We ran PBE+D3(BJ) on a 2D sheet of TaWS₄ (Cm) (N = 2 layers) and found that its mean distance to the nearest neighbour is 2.424 Å, its height between the outermost atoms is 9.094 Å and its mean spacing of the layers is 5.942 Å. When a (112̄0)-oriented Au₂In₃Sn surface (R3m) (7.0 Å slab) is calculated with DFT (PBEsol), the mean distance to the nearest neighbour is 2.802 Å, the distance between the film's outermost nuclei is 4.934 Å and the shortest distance between two atoms is 2.747 Å. When the (001) surface of Li9Al4 (C2/m) (10.3 Å film) is calculated with DFT (PBEsol), the mean distance to the nearest neighbour is 2.698 Å, the distance between the film's outermost nuclei is 10.09 Å and the shortest distance between two atoms is 2.652 Å. We ran DFT (PBE) on a 2D sheet of Ga₄Te₂SeS and found that its mean distance to the nearest neighbour is 2.493 Å, its height between the outermost atoms is 5.140 Å, its lattice constant a is 3.945 Å, its lattice constant b is 6.780 Å and its mean distance from Ga to its 4 nearest neighbours is 2.543 Å. When a (112̄0)-oriented CdHgZn₃S₅ surface (R3m) (3.9 Å slab) is calculated with DFT (PBEsol), the mean distance to the nearest neighbour is 2.306 Å, the distance between the film's outermost nuclei is 2.684 Å and the shortest distance between two atoms is 2.238 Å. When a 2D sheet of ZrPtSe₂Te₂ (Pm) (N = 2 layers) is calculated with PBE+D3(BJ), the mean distance to the nearest neighbour is 2.616 Å, the height between the outermost atoms is 9.432 Å and the mean spacing of the layers is 5.927 Å. We ran DFT (PBEsol) on a (110)-oriented LuNiP surface (F4̄3m) (4.1 Å slab) and found that its mean distance to the nearest neighbour is 2.374 Å, its distance between the film's outermost nuclei is 2.470 Å and its shortest distance between two atoms is 2.346 Å. When a 2D sheet of AlN (aluminum nitride) is calculated with DFT (LDA), the mean distance to the nearest neighbour is 1.789 Å, the height between the outermost atoms is 0.000 Å and the mean distance from Al to its 3 nearest neighbours is 1.789 Å. We ran DFT (PBE) on the (101) surface of GdFe2Sb2 (I4/mmm) (7.5 Å film) and found that its mean distance to the nearest neighbour is 2.546 Å, its distance between the film's outermost nuclei is 7.069 Å and its shortest distance between two atoms is 2.482 Å. When a (0001)-cut slab of TaGe₂ (tantalum digermanide) (~9 Å thick, outermost Ta replaced by W) is calculated with DFT (PBEsol), the mean distance to the nearest neighbour is 2.576 Å, the height between the outermost atoms is 7.114 Å and the distance from a replaced site to the nearest atom of the rest of the film is 2.489 Å. We ran DFT (PBEsol) on a (010)-oriented PdAuSn₈ surface (C222) (5.8 Å slab) and found that its mean distance to the nearest neighbour is 2.757 Å, its distance between the film's outermost nuclei is 2.741 Å and its shortest distance between two atoms is 2.748 Å. We ran DFT (PBE) on the (010) surface of InSb (indium antimonide) (Pmmn) (15.2 Å slab) and found that its mean distance to the nearest neighbour is 2.975 Å, its distance between the film's outermost nuclei is 12.17 Å and its shortest distance between two atoms is 2.935 Å. When a (110)-oriented beta-lithium aluminide surface (Fd3̄m) (8.9 Å slab) is calculated with DFT (PBEsol), the mean distance to the nearest neighbour is 2.707 Å, the distance between the film's outermost nuclei is 7.118 Å and the shortest distance between two atoms is 2.663 Å. We ran DFT (PBE) on a (101̄0)-oriented TiMoN₂ surface (P3̄m1) (5.0 Å slab) and found that its mean distance to the nearest neighbour is 2.047 Å, its distance between the film's outermost nuclei is 3.687 Å and its shortest distance between two atoms is 1.964 Å. When a (001)-oriented epsilon-cobalt monosilicide surface (11.1 Å slab) is calculated with DFT (PBE), the mean distance to the nearest neighbour is 2.313 Å, the distance between the film's outermost nuclei is 9.564 Å and the shortest distance between two atoms is 2.290 Å. When a (100)-oriented SnSi₂CGe₂ surface (Imm2) (3.6 Å slab) is calculated with DFT (PBEsol), the mean distance to the nearest neighbour is 2.135 Å, the distance between the film's outermost nuclei is 4.569 Å and the shortest distance between two atoms is 1.784 Å. When a (112̄0)-oriented Sc₂GaAlN₄ surface (P3m1) (6.6 Å slab) is calculated with DFT (PBEsol), the mean distance to the nearest neighbour is 1.920 Å, the distance between the film's outermost nuclei is 5.277 Å and the shortest distance between two atoms is 1.810 Å. We ran DFT (PBEsol) on a (112̄0)-oriented wurtzite silver bromide surface (P6₃mc) (17.4 Å slab) and found that its mean distance to the nearest neighbour is 2.610 Å, its distance between the film's outermost nuclei is 15.15 Å and its shortest distance between two atoms is 2.582 Å. When a (112̄0)-oriented V₂CP MAX phase surface (4.6 Å slab) is calculated with DFT (PBEsol), the mean distance to the nearest neighbour is 2.068 Å, the distance between the film's outermost nuclei is 3.477 Å and the shortest distance between two atoms is 1.956 Å. We ran DFT (PBE) on a (112̄0)-oriented RhCo surface (R3̄m) (4.0 Å slab) and found that its mean distance to the nearest neighbour is 2.438 Å, its distance between the film's outermost nuclei is 2.545 Å and its shortest distance between two atoms is 2.235 Å. When a (100)-cut slab of GeTe (germanium telluride) (~12 Å thick, outermost Ge replaced by Cd) is calculated with DFT (PBEsol), the mean distance to the nearest neighbour is 2.873 Å, the height between the outermost atoms is 9.275 Å and the distance from a replaced site to the nearest atom of the rest of the film is 2.863 Å. We ran rev-vdW-DF2 on a sheet of SnPtSSe3 (Pm) (1 layer) and found that its mean distance to the nearest neighbour is 2.509 Å, its height between the outermost atoms is 3.094 Å, its lattice constant a is 3.736 Å and its lattice constant b is 6.455 Å. When a (101̄0)-oriented HfZr₂N₃ surface (P3̄m1) (5.5 Å slab) is calculated with DFT (PBEsol), the mean distance to the nearest neighbour is 2.073 Å, the distance between the film's outermost nuclei is 4.225 Å and the shortest distance between two atoms is 2.023 Å. We ran DFT (PBEsol) on a (112̄0)-oriented HfNbCN surface (P3m1) (7.7 Å slab) and found that its mean distance to the nearest neighbour is 2.124 Å, its distance between the film's outermost nuclei is 6.186 Å and its shortest distance between two atoms is 2.023 Å.